Crystal, Space group, Case, Theory, Remark, Result
Ni5Pt3Sn8, C2/m, -, DFT (r2SCAN), -, "near-Fermi-level density of states (DOS, window half-width ≈ 0.4 eV) 0.401 states/eV per atom; formation energy referenced to the P63/mmc phases of PtSn and NiSn -4.802 meV/atom"
HfZr4Ag, P4/mmm, "neutral C interstitial, 24-atom cell", DFT (r2SCAN), -, "near-Fermi-level density of states (DOS, window half-width ≈ 0.4 eV) 0.929 states/eV per atom"
ordered Sc3In0.5Ga0.5, "P4/mmm, #123", "Si atom occupying a Ga lattice site, 1 in 4", hybrid DFT (HSE06), -, "near-Fermi-level density of states (DOS, window half-width ≈ 0.4 eV) 1.063 states/eV per atom"
PdTeSe, "P2_1/m, #11", -, hybrid DFT (HSE06), -, "near-Fermi-level density of states (DOS, window half-width ≈ 0.4 eV) 0.361 states/eV per atom"
Zr2TiN, Immm, "neutral H interstitial, 36-atom cell", r2SCAN+SOC, -, "near-Fermi-level density of states (DOS, window half-width ≈ 0.4 eV) 0.660 states/eV per atom"
Hf5Ge3, "P6_3/mcm, #193", "Zr atom occupying a Hf lattice site (15-fold site), 1 in 20", DFT (r2SCAN), -, "near-Fermi-level density of states (DOS, window half-width ≈ 0.4 eV) 0.461 states/eV per atom"
Ca4Cu3Al, Pmm2, -, HISS, -, "near-Fermi-level density of states (DOS, window half-width ≈ 0.4 eV) 0.515 states/eV per atom"
PtPd3Al3Ge, "R3, #146", -, DFT (r2SCAN), -, "near-Fermi-level density of states (DOS, window half-width ≈ 0.4 eV) 0.252 states/eV per atom"
Nb2Cr3Co, "R-3m, #166", -, HISS, -, "near-Fermi-level density of states (DOS, window half-width ≈ 0.4 eV) 0.607 states/eV per atom"
Ru2CuAl3, "P4/mmm, #123", -, SCAN, "doubtful: the average over energy may be far from the value at the Fermi level itself, and can even change the other way", "near-Fermi-level density of states (DOS, window half-width ≈ 0.4 eV) 0.354 states/eV per atom"
MnFe2Ni2, "P4/mmm, #123", "Cr atom occupying a Fe lattice site (next to 4 Fe, 4 Mn and 4 Ni), 25% Cr", DFT-LDA, -, "near-Fermi-level density of states (DOS, window half-width ≈ 0.4 eV) 1.380 states/eV per atom; spin polarisation in the vicinity of the Fermi level 0.77 %; total spin moment per cell 12.61 Bohr magnetons; maximum local spin moment 2.550 Bohr magnetons"
Ta5Ru6Pt, "C2/m, #12", "neutral missing Ta atom (site 2 of 3), 24-atom cell", HSE12, -, "near-Fermi-level density of states (DOS, window half-width ≈ 0.4 eV) 0.362 states/eV per atom"
ZrWMoN2, "Cc, #9", "neutral B interstitial defect, 30-atom cell", DFT (r2SCAN), -, "near-Fermi-level density of states (DOS, window half-width ≈ 0.4 eV) 0.397 states/eV per atom"
LuY2Fe6Co3, "R-3m, #166", -, DFT (r2SCAN), -, "near-Fermi-level density of states (DOS, window half-width ≈ 0.4 eV) 0.654 states/eV per atom; spin polarisation in the vicinity of the Fermi level -48.42 %; maximum local spin moment 2.685 Bohr magnetons; formation energy referenced to the R-3m phases of LuY2Fe9 and LuY2Co9 -42.86 meV/atom"
WPdNi6, P4/mmm, "neutral Pd vacancy, 32-atom cell", DFT (PBEsol), -, "near-Fermi-level density of states (DOS, window half-width ≈ 0.4 eV) 1.157 states/eV per atom; spin polarisation in the vicinity of the Fermi level -7.54 %; total spin moment per cell 1.546 Bohr magnetons; maximum local spin moment 0.236 Bohr magnetons"
SrPd3CuB, P6/mmm, "neutral Pd vacancy, 36-atom cell", DFT (PBEsol), -, "near-Fermi-level density of states (DOS, window half-width ≈ 0.4 eV) 0.308 states/eV per atom"
ordered Ge2.5Si2.5C, "P1, #1", "neutral Li interstitial defect, 48-atom cell", SOGGA, -, "near-Fermi-level density of states (DOS, window half-width ≈ 0.4 eV) 0.147 states/eV per atom"
ScIn2Hf4N7, C2/m, "Pb substituting for In, 1 in 4", hybrid DFT (HSE06), -, "near-Fermi-level density of states (DOS, window half-width ≈ 0.4 eV) 0.132 states/eV per atom"
Ti5C3Si2, C2/m, -, r2SCAN+D3(BJ)-ATM, -, "near-Fermi-level density of states (DOS, window half-width ≈ 0.4 eV) 0.332 states/eV per atom"
Mg14MnGa, P-6m2, "neutral Ga-on-Mg antisite (next to 1 Ga, 10 Mg and 1 Mn), 48-atom cell", rMS-RPBEl, -, "near-Fermi-level density of states (DOS, window half-width ≈ 0.4 eV) 0.421 states/eV per atom; spin polarisation in the vicinity of the Fermi level -19.73 %; maximum local spin moment 4.031 Bohr magnetons"
Sr2Pd3AlSi4, P-4m2, "neutral Al interstitial, 30-atom cell", HSEsol, -, "near-Fermi-level density of states (DOS, window half-width ≈ 0.4 eV) 0.273 states/eV per atom"
Pt3S2Se2Te2, "P3m1, #156", "As atom occupying a Se lattice site (site 1 of 2), 1 in 8", rev-vdW-DF2, -, "near-Fermi-level density of states (DOS, window half-width ≈ 0.4 eV) 0.316 states/eV per atom"
HfZr2S3Te3, "P1, #1", "Se atom occupying a S lattice site (next to 2 Hf and 1 Zr), 1 in 12", HSE06+D3(BJ), -, "near-Fermi-level density of states (DOS, window half-width ≈ 0.4 eV) 0.120 states/eV per atom"
AuCu4Sn3, "Pmm2, #25", "neutral missing Sn atom (site 1 of 3), 32-atom cell", DFT (PBEsol), -, "near-Fermi-level density of states (DOS, window half-width ≈ 0.4 eV) 0.424 states/eV per atom"
niggliite (PtSn), -, "Ge atom occupying a Sn lattice site, 12.5% Ge", optB88-vdW, -, "near-Fermi-level density of states (DOS, window half-width ≈ 0.4 eV) 0.390 states/eV per atom"
YSc4, "C2/m, #12", "neutral Sc-on-Y antisite, 30-atom cell", r2SCAN+D3(BJ), -, "near-Fermi-level density of states (DOS, window half-width ≈ 0.4 eV) 1.745 states/eV per atom"
PuOsB4, "Cmmm, #65", -, AM05, not the ground state, "near-Fermi-level density of states (DOS, window half-width ≈ 0.4 eV) 0.879 states/eV per atom; spin polarisation in the vicinity of the Fermi level 71.37 %; maximum local spin moment 4.468 Bohr magnetons"
MAX-phase Zr2InN, -, "Cd atom occupying an In lattice site, 1 in 8", DFT (r2SCAN), -, "near-Fermi-level density of states (DOS, window half-width ≈ 0.4 eV) 0.391 states/eV per atom"
VNi6Si, "P4/mmm, #123", "neutral missing vanadium atom, 32-atom cell", DFT (r2SCAN), -, "near-Fermi-level density of states (DOS, window half-width ≈ 0.4 eV) 0.761 states/eV per atom"
Nb6CP2, "C2/m, #12", "neutral missing Nb atom (3-fold site), 27-atom cell", DFT (r2SCAN), -, "near-Fermi-level density of states (DOS, window half-width ≈ 0.4 eV) 0.496 states/eV per atom"
ordered Ta0.5Nb0.5Co2, "P-6m2, #187", -, r2SCAN+rVV10, -, "near-Fermi-level density of states (DOS, window half-width ≈ 0.4 eV) 1.196 states/eV per atom; spin polarisation in the vicinity of the Fermi level -15.69 %; maximum local spin moment 1.733 Bohr magnetons"
InSn3Te4, "P4/mmm, #123", -, hybrid DFT (HSE06), -, "near-Fermi-level density of states (DOS, window half-width ≈ 0.4 eV) 0.211 states/eV per atom"